We ran HSE on a (11-20)-oriented Au3Zn surface (P-6m2) (4.4 Å slab) and found that its calculated electronic band gap is 0.00 eV.